First-principles data

Q: What does r2SCAN+rVV10 give for As4SeS2 (#166)?
A: The bulk modulus is 35 GPa.

Task: estimate the DFT (r2SCAN) result for FeZn3 (Pm-3m).
Answer: bulk modulus 120 GPa